Calculated properties

| Compound | Symmetry | Case | Functional | Remark | Maximum zone-center phonon frequency (no LO-TO splitting) [cm⁻¹] |
|---|---|---|---|---|---|
| orthorhombic In2S2BrI | Pmm2 | - | rVV10 | without LO-TO splitting | 296 |
| rhombohedral MnMoF6 (manganese molybdenum fluoride) | R-3 | - | r²SCAN | doubtful: the run may have ended in a false, metastable or unconverged electronic or spin state; without LO-TO splitting | 505 |
| rhombohedral TaW3Mo3Al intermetallic | R3 | - | GGA-PBEsol | without LO-TO splitting | 325 |
| triclinic MgCdGe2P3As | P1 | - | GGA-PBEsol | without LO-TO splitting | 375 |
| tetragonal LaTi2Ge4 (lanthanum titanium germanide) | I4/mmm | - | GGA-PBEsol | without LO-TO splitting | 282 |
| cubic CaSrGe (calcium strontium germanide) | F-43m | - | GGA-PBEsol | without LO-TO splitting | 157 |
| rhombohedral perovskite lanthanum gallate | - | external pressure of 10 GPa | GGA-PBEsol | without LO-TO splitting | 761 |
| monoclinic magnesium metastannate | P21/m | biaxially strained by -3% in the (001) plane | MACE-MPA-0+D3(BJ) (machine-learned potential) | without LO-TO splitting | 734 |
| hexagonal RbIn2TlSe4 (rubidium indium thallium selenide) | P-6m2 | biaxially strained by +2% in the (10-10) plane | GGA-PBEsol | without LO-TO splitting | 200 |
| orthorhombic Ti5Ru intermetallic | Cmmm | uniaxial strain ∥ [100]: +3% | GGA-PBEsol | without LO-TO splitting | 250 |
| tetragonal SrAuIn2Ge (strontium gold indium germanide) | I4mm | - | GGA-PBEsol | without LO-TO splitting | 208 |
| trigonal RbScCdF6 (rubidium scandium cadmium fluoride) | P312 | - | PET-MAD-S 1.6 (machine-learned potential) | without LO-TO splitting | 480 |
| monoclinic dicopper tin trisulfide | - | uniaxial strain ∥ [001]: +1% | MACE-MPA-0+D3(BJ) (machine-learned potential) | without LO-TO splitting | 348 |
| Ruddlesden-Popper K3Zn2F7 | - | biaxially strained by +0.8% in the (100) plane | r²SCAN | without LO-TO splitting | 437 |
| rhombohedral ScCdAlO4 (scandium cadmium aluminum oxide) | R3m | - | GGA-PBEsol | without LO-TO splitting | 696 |
| trigonal CoAuCu intermetallic | P3m1 | biaxially strained by +2% in the (11-20) plane | GGA-PBEsol | without LO-TO splitting | 234 |